{"compound": "0.2% Bi-doped Ag with 80 nm grains and Σ5(100) twist GBs", "method": "PBE saddles and defect formation energies, linear in coverage", "activation energy for Ag diffusion at the annealed coverage [eV]": 0.601}
{"compound": "0.12% Sb-doped Ag with 80 nm grains and Σ5(100) twist GBs", "method": "VASP (PBEsol) with Borisov's relation", "activation energy for Ag diffusion at the annealed coverage [eV]": 0.581, "solute retained in the grain interiors [at%]": 0.119, "energy of segregation [eV]": -0.138}
{"compound": "Ag with 0.53% P, 25 nm grains and Σ5(310) boundaries", "method": "VASP (PBEsol) with Borisov's relation", "activation energy for Ag diffusion at the annealed coverage [eV]": 0.798, "solute retained in the grain interiors [at%]": 0.022, "energy of segregation [eV]": -0.758}
{"compound": "Ag with 0.6% Ca, 25 nm grains and Σ5(310) boundaries", "method": "Our DFT code (PBE) with saddles", "activation energy for Ag diffusion at the annealed coverage [eV]": 0.925, "solute retained in the grain interiors [at%]": 0.075, "energy of segregation [eV]": -0.957}